Simulation summary

Pd5Al2 [C2/c] by PBEsol -> lattice constant a 8.228 Å, lattice constant b 12.07 Å, lattice constant c 5.457 Å
perovskite potassium nickel trifluoride [Pm-3m], In replacing Ni, substituted fraction x = 1/6 by r²SCAN -> lattice constant a 4.075 Å, mean distance from the doped site to its 6 nearest neighbours 2.114 Å, change in volume per atom 6.226 %
TaW7 [P4/mmm], Pb replacing Ta, substituted fraction x = 1/4 by r²SCAN -> lattice constant a 4.511 Å, lattice constant c 6.388 Å, mean distance from the doped site to its 8 nearest neighbours 2.834 Å, change in volume per atom 0.834 %
Sr2HfPt4Ge3 [C222], Ir replacing Pt (site 1 of 3), substituted fraction x = 1/12 by r²SCAN -> lattice constant a 5.997 Å, lattice constant b 6.121 Å, lattice constant c 10.97 Å, mean distance from the doped site to its 4 nearest neighbours 2.523 Å, change in volume per atom -0.756 %
TiMo2S3Se3 [Cm] by r2SCAN+D3(BJ) -> lattice constant a 12.58 Å, lattice constant b 3.281 Å, lattice constant c 9.948 Å
RhNiSi2 [P4mm], Pt replacing Ni, substituted fraction x = 1/8 by r²SCAN -> lattice constant a 3.202 Å, lattice constant c 4.917 Å, mean distance from the doped site to its 10 nearest neighbours 2.651 Å, change in volume per atom 1.709 %
Ag2V3S6Te [P-62m], Zn replacing Ag, substituted fraction x = 1/6 by r²SCAN -> lattice constant a 5.532 Å, lattice constant c 7.990 Å, mean distance from the doped site to its 2 nearest neighbours 2.486 Å, change in volume per atom -0.545 %
Cd2Hg3S3Se2 [Imm2], As replacing Se (site 2 of 2), substituted fraction x = 1/6 by r²SCAN -> lattice constant a 4.224 Å, lattice constant b 4.236 Å, lattice constant c 30.24 Å, mean distance from the doped site to its 4 nearest neighbours 2.573 Å, change in volume per atom -0.253 %
SrRh4Si3 [P4/mmm] by r²SCAN -> lattice constant a 4.051 Å, lattice constant c 8.093 Å
Ca2MgO3 [Immm], P replacing O (site 2 of 2), substituted fraction x = 1/15 by HSE06 -> lattice constant a 3.323 Å, lattice constant b 4.876 Å, lattice constant c 9.789 Å, mean distance from the doped site to its 6 nearest neighbours 2.640 Å, change in volume per atom 6.978 %
Ba3LaRu2O9 [P63/mmc], N replacing O (6-fold site), substituted fraction x = 1/18 by r²SCAN -> lattice constant a 5.961 Å, lattice constant c 15.08 Å, mean distance from the doped site to its 2 nearest neighbours 1.908 Å, change in volume per atom 1.112 %
Zn2Hg2SSe3 [Cm] by r²SCAN -> lattice constant a 7.148 Å, lattice constant b 4.129 Å, lattice constant c 13.83 Å, density 6.616 g/cm³, mean distance to the nearest neighbour 2.483 Å, mean distance from S to its 4 nearest neighbours 2.497 Å